C₄H₁₂Co₂N₂O₈P₂ (P-1) | r2SCAN+U+rVV10 | intralayer electron effective mass: 19 m₀ | n-type DOS effective mass: 9.4 m₀ | effective density of states in the conduction band at room temperature: 7.2e+20 cm⁻³ | separation between the lowest conduction band and the next one of the same spin: 0.08 eV | effective mass (holes): 21 m₀ | in-plane hole mass: 14 m₀
Tb(OH)₂Cl (P2₁/m) | r2SCAN | intralayer electron effective mass: 1.2 m₀ | n-type DOS effective mass: 1.1 m₀ | effective density of states in the conduction band at room temperature: 2.8e+19 cm⁻³ | ΔE to next CB: 0.77 eV | effective mass (holes): 1.7 m₀ | in-plane hole mass: 1.3 m₀